Simulation summary

Q: What does DFT-r2SCAN give for a (001)-oriented YRu₂Ge₂ surface (I4/mmm, tetragonal) (Y-terminated, with Ge beneath)?
A: The work function is 2.5 eV.